Calculated properties

compound  symmetry  theory  mean Na–neighbor distance (4 nearest neighbors) [Å]
NaLi7HfO6  P1, #1  PBEsol  2.204